{"compound": "interstitial-type N defect near the boundary of a SiO2 layer on Si3N4", "system": "defect bonded to 1 N and 1 Si at q = +1 and to 1 N and 2 Si at q = -1, located in amorphous Si3N4 1.3 Å from interface 1", "method": "hybrid DFT (HSE06)", "remark": "one site in one model; shallow levels aren't counted", "most stable defect charge state with the Fermi energy at the amorphous Si3N4 valence-band edge [e]": 1, "equilibrium charge state at E_F = E_C in a-Si3N4 [e]": -1}